Calculated properties

We ran RPBE on r²SCAN geometries on one impact of a neutral 6.8 eV Xe atom on Pt(111) without adsorbates (θ_i = 30° from the normal, impact parameters b_1 = 1.11 Å and b_2 = 1.77 Å (both top-layer Pt), T_s = 0 K, at F_max on the projectile) (remark: not checked against measurements; one trajectory, not a mean) and found that its system potential energy measured from that of the unperturbed target and the free projectile is 4.91 eV.

We ran DFT-r2SCAN on one impact of a neutral 35 eV Ar atom on Br/Si(100)-(2×1) (two Br per dimer, one on each atom) (incident along the normal, aimed at a point 0.1 Å from the middle of the widest gap between the top atoms, on a line that passes 1.90 Å from Si 1.2 Å below the top and 0.15 Å from Si 2.5 Å below the top, slab at 0 K, at the moment of the greatest force on the projectile) (remark: not checked against measurements; one trajectory, not a mean) and found that its system potential energy measured from that of the unperturbed target and the free projectile is 18.07 eV.